DFT results

The reaction Ru(EtCp)(dmpd) → C14H19Ru* + H* (by C-H scission; Ru(EtCp)(dmpd) = (2,4-dimethylpentadienyl)(ethylcyclopentadienyl)ruthenium) at a full inhibitor layer of pyridine (bound by pyridine → pyridine*; 2.5 per nm²), less one molecule per cell, on bare Ru(0001) surface (1.57 nm² supercell) was studied in rev-vdW-DF2//r2SCAN+rVV10 (remark: not checked against measurements; an unconfirmed saddle), where its ΔE‡ relative to the separated reactants equals -0.70 eV, its activation barrier from the adsorbed state equals 0.31 eV and its transition-state destabilization by the inhibitor (positive if raised), inhibited minus uninhibited surface at their respective best sites equals 0.47 eV.